DFT results

- GaVO4 [Cmcm]: r²SCAN+U incompressibility 112 GPa
- Mo23Rh4Al3 [P4/nmm]: r2SCAN meta-GGA incompressibility 255 GPa
- CsNdSe2 [P63/mmc]: r²SCAN+rVV10 incompressibility 38 GPa
- SnInZnN3 [Pnnm]: r2SCAN meta-GGA incompressibility 146 GPa